DFT results

## AgLaZn2 (space group No. 62), (001) slab, 15.3 Å film
r2SCAN results
surface formation energy: 0.91 J/m2

## GeO8TiZr2 (space group No. 65), (010) slab, 10.0 Å film
PBEsol results
surface formation energy: 1.01 J/m2

## CaGaZn3 (space group No. 107), (100) slab, 6.3 Å film
r²SCAN+rVV10 results
remark: doubtful: it includes the strain energy of another functional's geometry
surface formation energy: 1.20 J/m2

## VNiGe (space group Pnma), (010) surface, 3.6 Å film
HSE06 results
remark: doubtful: it includes the strain energy of another functional's geometry
surface formation energy: 1.97 J/m2

## Al2Ni (space group No. 12), (100) slab, 12.8 Å film
PBEsol results
surface formation energy: 1.22 J/m2

## AuNi2Sn2 (space group No. 156), (11-20) slab, 8.5 Å film
HSE06 results
remark: doubtful: it includes the strain energy of another functional's geometry
surface formation energy: 1.10 J/m2

## KRhSe2 (space group P-3m1), (10-10) surface, 6.6 Å film
LAK results
remark: doubtful: it includes the strain energy of another functional's geometry
surface formation energy: 0.51 J/m2

## MgLa3Al2 (space group P4/mmm), (110) surface, 5.3 Å film
r2SCAN results
surface formation energy: 0.83 J/m2

## In2O5V (space group No. 63), (001) slab, 15.4 Å film
HSE06 results
remark: doubtful: it includes the strain energy of another functional's geometry
surface formation energy: 0.63 J/m2

## Al6CoCu2Rh (space group No. 156), (11-20) slab, 8.1 Å film
r2SCAN results
surface formation energy: 1.63 J/m2

## Ru2Co3Ni (space group P3m1), (11-20) surface, 7.8 Å film
HSEsol results
remark: doubtful: it includes the strain energy of another functional's geometry
surface formation energy: 2.48 J/m2

## ScGa2N3 (space group Cmc21), (110) surface, 9.7 Å film
HSE06 results
surface formation energy: 1.53 J/m2